Computed values

ZnGaF5 (Immm), +3% uniaxial strain along [100], other dimensions held
functional: HSE06
remark: doubtful: two programs disagree under PBEsol
E_strain: 6.451 meV atom⁻¹

PdTa4V (No. 38), +2% axial strain in the [100] direction
functional: r²SCAN
unit-cell parameter a: 3.313 Å
b-axis length: 4.618 Å
c lattice constant: 13.17 Å
ρ_calc: 14.52 g/cm^3
avg. NN distance rNN: 2.714 Å
minimum distance from Ta to its nearest neighbors: 2.651 Å

MoPt (Pmma), -1% uniaxial strain along [100]
functional: MS0
volume: 14.7 Å³/atom

Cd2Cu2SSe3 (No. 65)
functional: PBEsol+D3(BJ)
remark: doubtful: it includes the strain energy of another functional's geometry
formation enthalpy: -0.12 eV per atom